First-principles data

## Te diffusion along the coincidence-site-lattice interface between Rh(111) and Al-terminated α-Al$_2$O$_3$(0001), matched at 3:1 surface cells, rotated by 30°, Al2O3 strained by -2.2% and -2.2%
RPBE results
remark: the same calculation in r2SCAN missed its lab check; an idealized interface; the cell's two interfaces act on each other across the thin layer
E$_m$ of the Te–vacancy complex on Rh sites, ∥ [$\bar{1}$01]: 1.75 eV
E$_m$ of the Te–vacancy complex on Rh sites, ∥ [1$\bar{2}$1]: 1.75 eV